{"compound": "Al1 B1 N1 P1", "space_group": "P-6m2", "method": "PBE+D3(BJ)", "formation energy [eV per atom]": -0.46}
{"compound": "Ba3HfO5", "space_group": "I4/mcm", "method": "r²SCAN", "formation energy [eV per atom]": -3.13}
{"compound": "MoSeTe", "space_group": "P-6m2", "method": "SevenNet-0+D3(BJ) (machine-learned potential)", "formation energy [eV per atom]": -0.52}
{"compound": "Ga5AlN5Sb", "space_group": "P3m1", "method": "PET-OMat-S (machine-learned potential)", "formation energy [eV per atom]": -0.51}
{"compound": "Ge1 O8 Si2 Sn1", "space_group": "P2/m", "method": "SCAN", "remark": "doubtful: it includes the strain energy of another functional's geometry", "formation energy [eV per atom]": -2.31}
{"compound": "Li6BiAs", "space_group": "P4/mmm", "method": "LDA", "formation energy [eV per atom]": -0.68}
{"compound": "FePtB2", "space_group": "I-4m2", "method": "LDA", "remark": "doubtful: it includes the strain energy of another functional's geometry", "formation energy [eV per atom]": -0.14}
{"compound": "hafnium germanate", "space_group": "P-421m", "method": "PBEsol", "remark": "doubtful: it includes the strain energy of another functional's geometry", "formation energy [eV per atom]": -2.55}
{"compound": "F1 Nb1 Se2", "space_group": "P212121", "method": "PBE", "remark": "doubtful: it includes the strain energy of another functional's geometry", "formation energy [eV per atom]": -1.20}
{"compound": "titanium aluminide", "space_group": "Pmm2", "expt.": "TiAl (P4/mmm): formation enthalpy = -72.8 kJ/mol (298 K)", "method": "PET-OMat-S (machine-learned potential)", "formation energy [eV per atom]": -0.25}
{"compound": "SnGe", "space_group": "P63/mmc", "method": "PBEsol", "remark": "doubtful: it relaxed to a cell whose proportions differ from the given one's by over 8%", "formation energy [eV per atom]": 0.17}
{"compound": "Hg1 Mg3 S1 Te3", "space_group": "P3m1", "method": "PET-OMat-S (machine-learned potential)", "formation energy [eV per atom]": -0.78}
{"compound": "Co3 Fe1 Mn1 Pt3", "space_group": "P4mm", "method": "AM05", "remark": "doubtful: it includes the strain energy of another functional's geometry", "formation energy [eV per atom]": -0.07}
{"compound": "Cd5 S3 Se3 Zn1", "space_group": "P3m1", "method": "PBEsol", "formation energy [eV per atom]": -0.61}
{"compound": "As2 Ni4 O13 Sn2", "space_group": "Imm2", "method": "PBE+U", "formation energy [eV per atom]": -1.48}
{"compound": "B2 Co1 Ni2 Pt1", "space_group": "Fmm2", "method": "r²SCAN", "remark": "doubtful: it includes the strain energy of another functional's geometry", "formation energy [eV per atom]": -0.17}